Formula  Symmetry  System  Functional  Remark  Result
GaRh9W2  P4/mmm  -  r²SCAN  -  DOS at EF with SOC 0.55 per eV per atom
Ca2IrMnO6  P2_1/m  -  r²SCAN+U shifted to the HSE06 gap  -  calculated onset–gap separation (E_onset − E_gap) 0.07 eV; direct-transition absorption onset at α = 10 × 10⁴ cm⁻¹ 1.25 eV; direct-transition absorption coefficient α(589 nm) 38 per μm; η_max of an ideal 0.5 μm thick solar cell (direct transitions only) 30.6 %
FeLaSi  P4/nmm  -  r²SCAN  -  volume dependence of the magnetic moment, ∂ln m/∂ln V 0.69; bulk modulus (K) 61.5 GPa
La2Ag4InGa3  P-4m2  -  r²SCAN  -  spectral width of the indefinite-permittivity range 0.00 eV; mean interband ε″ (800–2500 nm) 31
Al4Mn3Pd  Pmmm  -  r²SCAN  -  magnetic moment 0.00 μB per atom
BMgPdPt2  P4/mmm  -  r²SCAN  -  calculated VBM–CBM gap 0.00 eV
Cu2Fe2O13Sr2Y4  C2/c  -  r²SCAN+U  -  mean atoms-in-molecules (AIM) charge on Sr 1.62 e; mean atoms-in-molecules (AIM) charge on Y 2.22 e; mean atoms-in-molecules (AIM) charge on Cu 1.12 e; mean atoms-in-molecules (AIM) charge on Fe 1.78 e; mean atoms-in-molecules (AIM) charge on O -1.38 e
Cd3Na2O14P4  P-1  -  r²SCAN shifted to the HSE06 gap  -  n(0) 1.66; electronic contribution to the dielectric constant 2.76; optical constant n at 589 nm 1.68; Δn (long-wavelength limit) 0.019; birefringence at a wavelength of 589 nm 0.020; Abbe value 65
Bi6I12PbPt  R-3  -  r²SCAN+rVV10  -  ΔHf -0.49 eV/atom
AsRbS3Tl  C2/m  -  r²SCAN+rVV10  -  zz component of the As electric-field-gradient tensor in its principal axis system 3.16 ×10²¹ V/m²; quadrupole asymmetry parameter for arsenic 0.77; As quadrupolar coupling constant CQ (absolute value) 23.7 MHz; maximum arsenic nuclear quadrupole resonance (NQR) frequency 13.0 MHz
CrNi9V2  P4/mmm  -  r²SCAN  -  interband ε2 at 0.5 eV 94; interband ε2 at 0.75 eV 67; interband ε2 at 1 eV 56; interband ε2 at 1.25 eV 46; interband ε2 at 1.5 eV 49; interband ε2 at 2 eV 43
CsErS2  P6_3/mmc  -  r²SCAN+rVV10 shifted to the HSE06 gap  4f levels left out  direct-transition absorption onset at α = 1 × 10⁴ cm⁻¹ 3.82 eV; calculated onset–gap separation (E_onset − E_gap) 0.74 eV; direct-transition absorption onset at α = 10 × 10⁴ cm⁻¹ 3.96 eV; direct-transition absorption coefficient α(589 nm) 0.00 per μm; η_max of an ideal 0.5 μm thick solar cell (direct transitions only) 0.2 %
Al4CuGa  C2/m  -  r²SCAN  -  density of electronic states at εF 0.33 per eV per atom
Y2ScRu  Imm2  -  r²SCAN  -  interband ε2 at 0.5 eV 48; interband ε2 at 0.75 eV 41; interband ε2 at 1 eV 29; interband ε2 at 1.25 eV 24; interband ε2 at 1.5 eV 20; interband ε2 at 2 eV 16
Ru5AuGa6  Immm  -  r²SCAN  -  calculated E_gap with SO coupling 0.00 eV
FeNi6Rh  P-6m2  -  r²SCAN  -  electron occupation of the 3d subshell per iron atom 6.6; Fe 3d-band center vs. EF (occupied states) -3.78 eV; electron occupation of the 3d subshell per nickel atom 8.8; Ni 3d-band center vs. EF (occupied states) -2.46 eV; electron occupation of the 4d subshell per rhodium atom 8.3; Rh 4d-band center vs. EF (occupied states) -3.48 eV
Mg2Mn3O8  C2/m  -  r²SCAN+U shifted to the HSE06 gap  -  refractive index at 589 nm nearly parallel to a* 2.24; principal index of refraction at λ = 589 nm with vibration direction 3° from c 2.40; refractive index nb at 589 nm 2.42
BaNi  Cmcm  -  r²SCAN  -  closest Ni–Ni contact distance 2.26 angstrom; closest Ba–Ni contact distance 3.04 angstrom
HfP5Y4  I4/mmm  -  r²SCAN  -  Y 4d partial density of states at the Fermi level per eV per Y atom 0.20; Hf 5d partial density of states at the Fermi level per eV per Hf atom 0.50; P 3p partial density of states at the Fermi level per eV per P atom 0.072
Ca3PSb  R3c  -  r²SCAN+rVV10  -  mean Ca Bader volume 16.2 Å3; mean Sb Bader volume 64.4 Å3; mean P Bader volume 42.1 Å3
CrSe8Ti4  C2/m  -  r²SCAN  -  G 36.6 GPa; E 88.2 GPa; transverse contraction ratio 0.21; volumetric mass density 5.31 g/cc; bulk modulus (K) 47.6 GPa; elastic anisotropy index Aᵁ 0.55
La2NiO6Sc  P2_1/c  -  HSE  -  largest magnitude of the magnetisation integrated over one Ni-centred atomic sphere 0.89 μ_B
Al27Fe2Ni4  P1  57Fe Mössbauer resonance  r²SCAN  -  mean isomer shift δ (vs. α-Fe) 0.05 mm/s
Mg2SiSrZn  I4mm  -  r²SCAN  -  unscreened plasma energy of the conduction electrons 4.13 eV; minimum Drude plasma frequency over polarization directions 3.65 eV; energy of the lowest plasmon mode 12.08 eV; LSPR quality factor −ε′/ε″ (λ = 633 nm) 0.06; total solar absorptance of an opaque surface 47 %; light transmittance τv of a 10 nm layer 23 %
Cu2LuO4  C2/c  -  r²SCAN  -  elastic modulus c44 68.4 GPa; elastic modulus c55 80.9 GPa; elastic modulus c66 75.1 GPa; elastic modulus c15 -33.1 GPa; elastic modulus c25 -3.3 GPa; elastic modulus c35 21.5 GPa
LuFe2O4  P1  -  r²SCAN+U  -  mean atoms-in-molecules (AIM) charge on Lu 2.21 e; mean atoms-in-molecules (AIM) charge on Fe 1.65 e; mean atoms-in-molecules (AIM) charge on O -1.38 e
Ag6In4Sr  P-6  -  r²SCAN  -  ΔHf -0.18 eV/atom
Ga3PtSr  I4mm  -  r²SCAN  -  mean atoms-in-molecules (AIM) charge on Sr 1.40 e; mean atoms-in-molecules (AIM) charge on Pt -1.43 e; mean atoms-in-molecules (AIM) charge on Ga 0.01 e
F6InLiTl2  Fm-3m  -  r²SCAN  -  density-of-states mass of conduction electrons 1.4 mₑ; CB effective density of states at 300 K 4e+19 per cm³; gap to the next-higher conduction band 1.33 eV; mh* 1.9 mₑ; density of states effective mass of holes 9.3 mₑ; valence-band effective DOS at 300 K 7.1e+20 per cm³
Ho2K3Se6Y  C2/m  -  r²SCAN+rVV10  -  hole effective mass along a 0.50 mₑ; b-axis hole mass mh,b 0.50 mₑ; hole effective mass perpendicular to the ab plane 3.0 mₑ
Ca2La3Rh2  C2/m  -  r²SCAN  -  C_abs/V of a small sphere in water (400–700 nm) 21 μm²/μm³; C_abs/V of a small sphere in water (700–1350 nm) 5.7 μm²/μm³
HK2S4SbZn  P-1  -  r²SCAN  -  non-SOC r2SCAN band gap 3.14 eV